Relaxed structures from a DFT study of interstitial Mn at the Lomer edge dislocation in Si (Fd-3m)

They can include metastable forms and reference structures, such as a clean host or a free molecule. Learned potentials proposed many of the starting structures, and made any amorphous part.

The defect in the dipole's cell (MnSi560, net moment 3 μB), relaxed in r2SCAN:
561
Lattice="19.118 -19.3038 -1.9265 19.1181 19.3038 1.9234 0 0 15.3992" pbc="T T T"
Si 19.218 -17.243 0
Si 21.231 -15.858 -0.001
Si 17.405 -15.839 0
Si 15.89 -11.694 -0.002
Si 19.631 -11.738 -0.002
Si 23.475 -11.718 -0.002
Si 12.126 -11.573 -0.001
Si 14.047 -10.306 -0.001
Si 17.778 -10.328 -0.002
Si 21.551 -10.339 -0.002
Si 25.454 -10.348 -0.002
Si 8.282 -6.482 0
Si 12.113 -6.481 -0.001
Si 15.816 -6.319 -0.001
Si 19.513 -6.198 -0.002
Si 23.383 -6.165 -0.002
Si 31.391 -6.108 -0.003
Si 27.389 -5.99 -0.002
Si 10.197 -5.242 -0.001
Si 6.504 -5.029 0
Si 13.892 -5.029 -0.001
Si 17.56 -4.817 -0.002
Si 21.369 -4.802 -0.002
Si 33.422 -4.755 -0.002
Si 25.265 -4.729 -0.002
Si 29.485 -4.669 -0.003
Mn 28.547 -1.845 -0.002
Si 9.002 -1.246 -0.001
Si 11.38 -1.247 0
Si 5.431 -0.761 0
Si 14.946 -0.761 -0.001
Si 1.575 -0.705 0
Si 18.79 -0.7 -0.001
Si 22.623 -0.651 -0.001
Si 35.958 -0.666 -0.003
Si 32.057 -0.559 -0.003
Si 26.281 -0.363 -0.002
Si 26.748 -1.765 1.816
Si 18.876 -18.588 1.926
Si 17.588 -14.486 1.925
Si 21.406 -14.487 1.924
Si 19.537 -13.104 1.924
Si 23.404 -13.121 1.923
Si 15.818 -13.012 1.919
Si 10.197 -9.026 1.925
Si 14.046 -9.022 1.925
Si 17.776 -8.992 1.924
Si 21.547 -8.951 1.924
Si 25.456 -8.908 1.92
Si 29.325 -8.907 1.921
Si 8.269 -7.757 1.925
Si 12.125 -7.757 1.925
Si 15.887 -7.631 1.925
Si 19.617 -7.565 1.924
Si 23.462 -7.56 1.923
Si 27.388 -7.452 1.914
Si 10.193 -3.997 1.925
Si 6.595 -3.729 1.925
Si 13.792 -3.729 1.924
Si 17.351 -3.462 1.924
Si 21.141 -3.433 1.921
Si 33.612 -3.364 1.923
Si 25.019 -3.327 1.901
Si 29.618 -3.152 1.858
Si 8.509 -2.479 1.925
Si 11.877 -2.479 1.925
Si 5.011 -2.096 1.925
Si 15.374 -2.095 1.924
Si 19.144 -2.045 1.922
Si 22.957 -2.009 1.923
Si 35.662 -2.022 1.923
Si 31.759 -1.93 1.917
Si 7.946 1.904 1.925
Si 12.434 1.903 1.925
Si 3.954 2.03 1.925
Si 16.423 2.031 1.926
Si 20.27 2.068 1.928
Si 34.543 2.099 1.926
Si 30.979 2.428 1.91
Si 27.611 2.451 1.921
Si 10.19 3.124 1.925
Si 6.054 3.355 1.925
Si 14.326 3.353 1.926
Si 18.263 3.448 1.926
Si 22.051 3.512 1.945
Si 25.69 3.71 1.921
Si 32.907 3.685 1.912
Si 29.305 3.962 1.912
Si 8.262 7.503 1.924
Si 12.133 7.497 1.925
Si 16.04 7.574 1.925
Si 19.875 7.571 1.926
Si 23.616 7.617 1.924
Si 27.383 7.733 1.923
Si 10.2 8.945 1.924
Si 14.067 8.939 1.925
Si 17.958 8.962 1.925
Si 21.729 8.98 1.924
Si 25.462 9 1.924
Si 29.314 8.999 1.922
Si 23.7 12.984 1.923
Si 16.171 13.119 1.924
Si 20.013 13.1 1.924
Si 18.162 14.494 1.924
Si 21.958 14.485 1.924
Si 24.013 2.169 1.972
Si 19.218 -17.244 3.85
Si 21.231 -15.858 3.849
Si 17.404 -15.842 3.849
Si 15.888 -11.698 3.846
Si 19.631 -11.738 3.849
Si 23.476 -11.716 3.847
Si 12.125 -11.578 3.848
Si 14.046 -10.309 3.848
Si 17.776 -10.33 3.848
Si 21.551 -10.339 3.849
Si 25.455 -10.345 3.846
Si 12.113 -6.481 3.85
Si 19.516 -6.197 3.849
Si 23.387 -6.151 3.843
Si 27.357 -5.986 3.823
Si 31.3 -6.018 3.841
Si 10.196 -5.242 3.85
Si 13.892 -5.029 3.85
Si 17.563 -4.818 3.848
Si 21.373 -4.801 3.845
Si 25.269 -4.71 3.831
Si 29.345 -4.532 3.824
Si 9.004 -1.245 3.85
Si 14.958 -0.762 3.85
Si 32.008 -0.555 3.846
Si 26.603 -0.523 3.826
Si 12.829 0.551 3.85
Si 16.761 0.676 3.85
Si 20.624 0.721 3.85
Si 34.127 0.763 3.849
Si 28.113 1.219 3.843
Si 30.501 1.201 3.841
Si 6.177 4.754 3.85
Si 25.609 5.012 3.847
Si 33.008 4.995 3.838
Si 29.312 5.211 3.841
Si 8.235 6.054 3.85
Si 23.68 6.303 3.848
Si 27.396 6.456 3.847
Si 31.23 6.451 3.844
Si 25.467 10.282 3.85
Si 23.627 11.673 3.85
Si 22.154 15.841 3.849
Si 18.363 15.861 3.85
Si 20.357 17.253 3.849
Si 8.28 -6.481 3.85
Si 15.818 -6.319 3.85
Si 6.5 -5.029 3.85
Si 33.379 -4.741 3.85
Si 11.383 -1.246 3.85
Si 5.427 -0.762 3.851
Si 1.566 -0.706 3.852
Si 18.819 -0.703 3.85
Si 22.68 -0.658 3.852
Si 35.94 -0.665 3.85
Si 7.556 0.552 3.85
Si 3.623 0.675 3.851
Si 24.479 0.785 3.855
Si 10.192 4.587 3.85
Si 14.208 4.751 3.851
Si 18.098 4.815 3.852
Si 21.896 4.846 3.868
Si 12.152 6.05 3.851
Si 16.103 6.174 3.852
Si 19.954 6.216 3.859
Si 17.974 10.345 3.853
Si 21.738 10.313 3.851
Si 14.087 10.358 3.861
Si 16.064 11.73 3.855
Si 19.899 11.737 3.851
Si 12.173 11.804 3.865
Si 18.869 -18.589 5.773
Si 17.589 -14.487 5.773
Si 21.407 -14.485 5.773
Si 19.538 -13.104 5.774
Si 23.405 -13.118 5.773
Si 15.822 -13.009 5.774
Si 10.198 -9.026 5.774
Si 14.046 -9.025 5.774
Si 17.775 -8.994 5.774
Si 21.55 -8.946 5.772
Si 25.456 -8.903 5.767
Si 29.316 -8.896 5.768
Si 8.269 -7.757 5.775
Si 12.125 -7.757 5.774
Si 15.886 -7.633 5.774
Si 19.616 -7.565 5.773
Si 23.464 -7.552 5.77
Si 27.382 -7.44 5.76
Si 10.194 -3.995 5.774
Si 6.59 -3.727 5.775
Si 13.8 -3.727 5.774
Si 17.375 -3.461 5.773
Si 21.197 -3.432 5.772
Si 25.146 -3.33 5.768
Si 33.489 -3.34 5.773
Si 29.32 -3.084 5.761
Si 8.508 -2.479 5.774
Si 11.881 -2.48 5.775
Si 5 -2.096 5.775
Si 15.389 -2.097 5.773
Si 19.18 -2.049 5.773
Si 23.035 -2.013 5.772
Si 35.594 -2.019 5.773
Si 27.038 -1.881 5.753
Si 31.592 -1.895 5.771
Si 7.946 1.904 5.775
Si 12.439 1.902 5.775
Si 3.953 2.03 5.776
Si 16.433 2.028 5.775
Si 20.287 2.061 5.776
Si 24.077 2.109 5.78
Si 34.539 2.097 5.773
Si 31.001 2.448 5.764
Si 27.62 2.458 5.768
Si 10.192 3.124 5.775
Si 6.054 3.355 5.775
Si 14.331 3.352 5.776
Si 18.274 3.443 5.776
Si 22.094 3.471 5.778
Si 25.698 3.708 5.771
Si 32.922 3.7 5.768
Si 29.314 3.967 5.767
Si 8.261 7.504 5.774
Si 12.131 7.499 5.776
Si 16.042 7.571 5.781
Si 19.874 7.574 5.782
Si 23.62 7.614 5.774
Si 27.387 7.729 5.774
Si 10.197 8.949 5.774
Si 14.069 8.934 5.784
Si 17.957 8.963 5.781
Si 21.732 8.978 5.775
Si 25.466 8.997 5.774
Si 29.316 8.997 5.773
Si 23.695 12.986 5.774
Si 16.142 13.133 5.779
Si 20 13.104 5.776
Si 18.142 14.497 5.776
Si 21.949 14.485 5.774
Si 19.218 -17.244 7.697
Si 21.231 -15.857 7.697
Si 17.403 -15.843 7.697
Si 15.888 -11.698 7.701
Si 19.632 -11.736 7.698
Si 23.478 -11.712 7.697
Si 12.125 -11.579 7.7
Si 14.046 -10.31 7.699
Si 17.776 -10.33 7.7
Si 21.552 -10.336 7.697
Si 25.456 -10.337 7.697
Si 8.279 -6.48 7.699
Si 12.114 -6.481 7.699
Si 15.82 -6.318 7.698
Si 19.52 -6.196 7.697
Si 23.39 -6.154 7.697
Si 27.352 -6.006 7.697
Si 31.283 -6.016 7.697
Si 10.196 -5.242 7.699
Si 6.498 -5.028 7.699
Si 13.894 -5.029 7.699
Si 17.567 -4.818 7.698
Si 21.381 -4.802 7.698
Si 25.28 -4.723 7.697
Si 33.355 -4.735 7.698
Si 29.318 -4.545 7.697
Si 9.004 -1.245 7.699
Si 11.384 -1.246 7.699
Si 5.424 -0.762 7.7
Si 14.964 -0.763 7.698
Si 1.559 -0.706 7.7
Si 18.831 -0.706 7.698
Si 22.703 -0.663 7.698
Si 35.926 -0.665 7.697
Si 26.647 -0.544 7.698
Si 31.981 -0.547 7.697
Si 12.832 0.55 7.699
Si 7.554 0.551 7.699
Si 3.619 0.674 7.7
Si 16.769 0.673 7.698
Si 20.64 0.714 7.698
Si 24.51 0.77 7.698
Si 34.114 0.763 7.697
Si 28.119 1.23 7.697
Si 30.504 1.226 7.698
Si 10.193 4.588 7.7
Si 6.178 4.756 7.699
Si 14.21 4.751 7.7
Si 18.103 4.812 7.701
Si 21.915 4.825 7.699
Si 25.61 5.008 7.698
Si 33.015 5 7.697
Si 29.316 5.21 7.698
Si 8.235 6.057 7.7
Si 12.152 6.052 7.701
Si 16.107 6.171 7.703
Si 19.967 6.201 7.699
Si 23.683 6.3 7.698
Si 27.398 6.451 7.698
Si 31.233 6.451 7.697
Si 21.736 10.314 7.699
Si 25.466 10.282 7.698
Si 14.066 10.382 7.7
Si 17.964 10.354 7.701
Si 16.052 11.738 7.703
Si 19.894 11.738 7.7
Si 23.625 11.673 7.699
Si 12.143 11.841 7.697
Si 22.135 15.843 7.699
Si 18.315 15.868 7.7
Si 20.329 17.253 7.699
Si 18.876 -18.588 9.621
Si 17.589 -14.486 9.621
Si 21.407 -14.486 9.622
Si 19.537 -13.104 9.621
Si 23.405 -13.119 9.621
Si 15.818 -13.013 9.628
Si 10.197 -9.025 9.623
Si 14.047 -9.022 9.623
Si 17.777 -8.992 9.623
Si 21.55 -8.946 9.623
Si 25.456 -8.903 9.628
Si 29.316 -8.897 9.627
Si 8.268 -7.756 9.623
Si 12.125 -7.757 9.623
Si 15.888 -7.631 9.623
Si 19.618 -7.564 9.622
Si 23.464 -7.553 9.625
Si 27.383 -7.44 9.635
Si 10.194 -3.995 9.623
Si 6.59 -3.727 9.623
Si 13.8 -3.727 9.623
Si 17.375 -3.461 9.622
Si 21.197 -3.432 9.623
Si 25.146 -3.33 9.627
Si 33.489 -3.34 9.622
Si 29.32 -3.084 9.634
Si 8.508 -2.479 9.623
Si 11.881 -2.48 9.624
Si 5 -2.097 9.624
Si 15.389 -2.097 9.623
Si 19.18 -2.049 9.623
Si 23.035 -2.013 9.624
Si 35.594 -2.019 9.621
Si 27.038 -1.881 9.642
Si 31.592 -1.895 9.623
Si 7.946 1.904 9.623
Si 12.439 1.902 9.623
Si 3.953 2.03 9.624
Si 16.433 2.028 9.622
Si 20.288 2.059 9.62
Si 24.077 2.108 9.616
Si 34.539 2.096 9.62
Si 31.001 2.448 9.631
Si 27.62 2.457 9.626
Si 10.192 3.124 9.623
Si 6.054 3.355 9.623
Si 14.331 3.351 9.623
Si 18.276 3.44 9.622
Si 22.095 3.47 9.619
Si 25.699 3.707 9.624
Si 32.922 3.7 9.626
Si 29.314 3.967 9.628
Si 8.261 7.509 9.624
Si 12.128 7.505 9.623
Si 16.035 7.578 9.623
Si 19.873 7.574 9.617
Si 23.62 7.614 9.622
Si 27.387 7.728 9.622
Si 14.06 8.947 9.624
Si 10.194 8.958 9.623
Si 17.956 8.963 9.62
Si 21.731 8.977 9.622
Si 25.466 8.997 9.622
Si 29.316 8.996 9.622
Si 23.691 12.987 9.622
Si 16.126 13.141 9.625
Si 19.992 13.107 9.623
Si 18.13 14.498 9.623
Si 21.943 14.485 9.623
Si 19.219 -17.243 11.546
Si 21.231 -15.857 11.546
Si 17.405 -15.839 11.546
Si 15.89 -11.694 11.549
Si 19.631 -11.738 11.547
Si 23.476 -11.717 11.548
Si 12.126 -11.573 11.548
Si 14.047 -10.306 11.548
Si 17.778 -10.328 11.548
Si 21.551 -10.34 11.546
Si 25.455 -10.345 11.549
Si 8.279 -6.481 11.548
Si 12.113 -6.481 11.547
Si 15.818 -6.318 11.547
Si 19.516 -6.196 11.547
Si 10.196 -5.242 11.548
Si 6.5 -5.029 11.548
Si 13.892 -5.029 11.548
Si 17.563 -4.817 11.548
Si 33.38 -4.742 11.544
Si 9.004 -1.245 11.548
Si 11.383 -1.246 11.548
Si 5.427 -0.762 11.548
Si 14.958 -0.762 11.547
Si 1.567 -0.706 11.547
Si 18.819 -0.704 11.546
Si 22.68 -0.658 11.544
Si 35.94 -0.665 11.543
Si 32.008 -0.555 11.549
Si 7.556 0.552 11.548
Si 12.829 0.551 11.548
Si 3.623 0.675 11.548
Si 16.761 0.675 11.547
Si 20.625 0.72 11.547
Si 24.48 0.784 11.541
Si 34.127 0.763 11.544
Si 10.192 4.588 11.547
Si 6.177 4.756 11.548
Si 14.207 4.752 11.546
Si 18.099 4.813 11.544
Si 21.897 4.845 11.528
Si 25.61 5.011 11.548
Si 8.234 6.057 11.547
Si 12.15 6.053 11.546
Si 16.104 6.172 11.544
Si 19.955 6.214 11.538
Si 23.681 6.302 11.547
Si 27.396 6.455 11.549
Si 17.966 10.349 11.545
Si 21.734 10.314 11.546
Si 25.465 10.283 11.546
Si 14.066 10.381 11.548
Si 16.054 11.735 11.545
Si 19.894 11.738 11.546
Si 23.624 11.673 11.546
Si 22.135 15.842 11.548
Si 18.315 15.868 11.548
Si 20.329 17.253 11.547
Si 23.387 -6.152 11.551
Si 27.358 -5.986 11.572
Si 31.3 -6.019 11.554
Si 21.374 -4.8 11.55
Si 25.27 -4.71 11.563
Si 29.345 -4.532 11.571
Si 26.603 -0.523 11.569
Si 28.113 1.219 11.552
Si 30.501 1.201 11.554
Si 33.009 4.995 11.556
Si 29.312 5.21 11.554
Si 31.231 6.45 11.551
Si 12.144 11.841 11.551
Si 24.013 2.169 13.424
Si 18.886 -18.586 13.473
Si 17.588 -14.486 13.473
Si 21.406 -14.487 13.472
Si 19.537 -13.104 13.472
Si 23.404 -13.122 13.472
Si 15.821 -13.01 13.473
Si 10.197 -9.024 13.473
Si 14.047 -9.021 13.473
Si 17.777 -8.992 13.472
Si 21.548 -8.95 13.471
Si 25.456 -8.909 13.475
Si 29.325 -8.907 13.473
Si 8.269 -7.756 13.473
Si 12.125 -7.756 13.473
Si 15.887 -7.631 13.473
Si 19.617 -7.564 13.472
Si 23.462 -7.56 13.471
Si 27.388 -7.452 13.481
Si 10.193 -3.997 13.473
Si 6.595 -3.729 13.473
Si 13.791 -3.729 13.473
Si 17.351 -3.462 13.472
Si 21.141 -3.433 13.475
Si 33.612 -3.365 13.472
Si 25.018 -3.327 13.493
Si 29.617 -3.151 13.537
Si 8.509 -2.479 13.473
Si 11.877 -2.48 13.474
Si 5.011 -2.096 13.474
Si 15.374 -2.095 13.473
Si 19.144 -2.045 13.475
Si 22.957 -2.01 13.473
Si 35.662 -2.022 13.471
Si 31.76 -1.93 13.477
Si 7.946 1.904 13.473
Si 12.434 1.903 13.472
Si 3.954 2.03 13.473
Si 16.423 2.031 13.47
Si 20.271 2.068 13.468
Si 34.543 2.099 13.468
Si 30.979 2.428 13.485
Si 27.611 2.451 13.474
Si 10.19 3.125 13.472
Si 6.054 3.356 13.473
Si 14.325 3.353 13.472
Si 18.263 3.447 13.471
Si 22.052 3.511 13.452
Si 25.69 3.71 13.474
Si 32.907 3.685 13.482
Si 29.305 3.962 13.483
Si 8.261 7.504 13.474
Si 12.131 7.498 13.472
Si 16.042 7.57 13.467
Si 19.876 7.569 13.469
Si 23.616 7.616 13.471
Si 27.384 7.732 13.472
Si 10.198 8.948 13.474
Si 14.07 8.933 13.464
Si 17.959 8.96 13.47
Si 21.73 8.979 13.471
Si 25.462 8.999 13.471
Si 29.314 8.998 13.472
Si 23.694 12.985 13.471
Si 16.142 13.131 13.468
Si 19.999 13.104 13.471
Si 18.142 14.496 13.472
Si 21.949 14.485 13.472
Si 26.748 -1.766 13.58
Si 7.557 0.553 15.399
Si 12.822 0.552 15.398
Si 3.627 0.676 15.399
Si 16.744 0.68 15.398
Si 20.589 0.727 15.398
Si 34.151 0.773 15.396
Si 24.29 0.937 15.398
Si 28.054 1.183 15.397
Si 30.483 1.152 15.397
Si 10.192 4.586 15.398
Si 6.177 4.754 15.398
Si 14.208 4.75 15.398
Si 18.097 4.815 15.398
Si 21.902 4.839 15.398
Si 25.602 5.014 15.397
Si 33.011 5.001 15.397
Si 29.311 5.221 15.397
Si 12.152 6.05 15.398
Si 8.235 6.054 15.398
Si 16.102 6.175 15.397
Si 19.958 6.21 15.398
Si 23.676 6.306 15.397
Si 27.39 6.458 15.397
Si 31.232 6.455 15.397
Si 17.974 10.345 15.395
Si 21.737 10.313 15.396
Si 25.466 10.283 15.397
Si 14.087 10.357 15.386
Si 16.064 11.73 15.393
Si 19.899 11.737 15.396
Si 23.626 11.673 15.397
Si 12.174 11.803 15.383
Si 22.154 15.84 15.397
Si 18.363 15.861 15.397
Si 20.357 17.253 15.397
